First-principles data

Q: What does r2SCAN+DMFT at 600 K with no U on the anions, paramagnetic, from the conductivity under 0.5 eV give for SmTiN2 (Pmmn) (double counting: following, bands: r2scan, kelvin: 600, wavelength: 5000)?
A: The plasma energy of the conductivity under 0.5 eV by DMFT is 3.92 eV.

Task: estimate the r2SCAN+DMFT at 600 K with no U on the anions, paramagnetic, from the conductivity under 0.5 eV result for Ti₄Sc₇N₁₂ (P1̄, #2) (double counting: following, bands: r2scan, kelvin: 600, wavelength: 5000).
Answer: plasma energy of the conductivity under 0.5 eV by DMFT 2.56 eV

Task: estimate the r2SCAN+DMFT at 600 K with no U on the anions, paramagnetic, from the conductivity under 0.5 eV result for Ti₉Mg₇N₁₆ (P2/m, #10).
Answer: plasma energy of the conductivity under 0.5 eV by DMFT 2.87 eV

Task: estimate the r2SCAN+DMFT at 600 K with no U on the anions, paramagnetic, from the conductivity under 0.5 eV result for Sc2TiN3 (C2/m) (double counting: following, bands: r2scan, kelvin: 600, wavelength: 633).
Answer: plasma energy of the conductivity under 0.5 eV by DMFT 4.94 eV